Task: estimate the r2SCAN ΔSCF result for a Zn atom (neighbours O at 1.95, 1.99 and 2.03 Å; H at 1.65 Å; nearest metal Ga at 2.74 Å; 1.65 Å from the defect) at an O vacancy holding one H (charge -1; as H on metal; the missing O was bonded to 2 Ga and 1 Zn; nearest metals Ga at 1.4 Å, Ga at 1.4 Å, Zn at 1.9 Å, Ga at 3.8 Å and In at 3.8 Å) in low-density amorphous InGaZnO4 (5.24 g/cm³) (remark: not checked against measurements; a learned potential made the glass; metals trap two of the electrons, and in HSE06 such forms are almost never as stable as charge +1; without the cell's charged background, about 0.2 eV higher per unit of positive charge).
Answer: core-electron binding energy shift ΔCEBE of Zn 2p from the Zn mean in the defect-free film 0.03 eV